Computed values

| compound | case | theory | remark | result |
|---|---|---|---|---|
| clean Cu2O(111) surface | C atom (bonded to 3 H and N; one of 4 alike) of intact adsorbed SiMe2(NMe2)2, coverage 0.81 per nm² | PBEsol ΔSCF on r2SCAN+rVV10 geometries | not checked against measurements; another termination may be more stable; the surface is metastable, as it has a lower form | core-level C 1s binding-energy shift (relative to C bonded to 3 H and N in gaseous SiMe2(NMe2)2) -0.24 eV |
| bare (0001)-oriented ruthenium surface | C atom (bonded to H, O and 2 C; C-O 1.43 Å, C-C 1.51 to 1.52 Å; one of 3 alike) of intact adsorbed Hf(OiPr)4, coverage 0.63 per nm² | RPBE ΔSCF on r2SCAN+rVV10 geometries | not checked against measurements | core-level C 1s binding-energy shift (relative to C bonded to H, O and 2 C in gaseous Hf(OiPr)4, after adding the adsorbate-free surface's work function) -0.58 eV |
| non-crystalline HfO2 carrying 6.7 OH per nm² of surface | C atom (in CHF2; bonded to H and 2 F, and to O of the surface) of reacted CF2 (turned into CHF2 (with H from the slab, on Hf and O)), coverage 0.84 per nm² | HSE06 ΔSCF on r2SCAN+rVV10 geometries | not checked against measurements; one small patch, and a learned potential made the glass; other products may be lower | core-level C 1s binding-energy shift (relative to C bonded to 2 F in gaseous CF2) -3.25 eV |
| (0001) surface of α-quartz (SiO2) with 9.7 geminal silanol groups per nm² | C atom (in C6H20AlN3; bonded to 3 H and N; C-N 1.48 Å; one of 5 alike) of reacted Al(NMe2)3 (turned into C6H20AlN3 (with H2 from the slab, on O)), coverage 0.70 per nm² | r2SCAN ΔSCF on r2SCAN+rVV10 geometries | not checked against measurements; other products may be lower | core-level C 1s binding-energy shift (relative to C bonded to 3 H and N in gaseous Al(NMe2)3) 1.21 eV; initial-state part of the C 1s shift (relative to C bonded to 3 H and N in gaseous Al(NMe2)3) 1.95 eV; final-state (screening) part of the C 1s shift (relative to C bonded to 3 H and N in gaseous Al(NMe2)3) -0.74 eV |